Simulation summary

At the GGA-PBEsol level, AgInCuSn in Pm (at 4.5 GPa) shows a lattice parameter a of 5.396 Å, a cell parameter along the b axis of 4.188 Å, a length of lattice vector c of 6.554 Å, a density of 9.084 g/cm^3, an average nearest-neighbour interatomic distance of 2.675 Å and a minimum distance from Ag to its nearest neighbors of 2.653 Å.
According to GGA-PBE, BaSrHf2O6 in I-42m has a lattice parameter a of 5.868 Å, a length of lattice vector c of 8.400 Å, a density of 7.782 g/cm^3, an average nearest-neighbour interatomic distance of 2.228 Å, a minimum distance from Hf to its nearest neighbors of 2.100 Å and a longest center-to-vertex distance in the Hf coordination polyhedron of 2.101 Å.